First-principles data

α-cristobalite SiO2(101) surface with a single-silanol density of 4.9 nm⁻², reaction O-Co(iPr-amd)* + H2O → O-Co(OH)* + HiPr-amd (co-reactant's ligand exchange; following O-H* + Co(iPr-amd)2 → O-Co(iPr-amd)* + HiPr-amd; the grafted Co is bonded to one O and one OH of the surface; iPr-amd = N,N'-diisopropylacetamidinato), 1.63 nm² slab cell | ωB97M-V//r2SCAN+rVV10 (remark: r2SCAN+rVV10 missed its lab check on barriers; a lower path may exist; the reference surface isn't in its lowest form; the reference surface relaxed to a lower form) | activation energy from the adsorbed state: 0.30 eV | relative energy of the transition state (zero = separated reactants): -0.45 eV | reverse activation barrier measured from the adsorbed final state: 0.43 eV | E_a,overall incl. desorption (largest energy increase from any state to a later one): 1.96 eV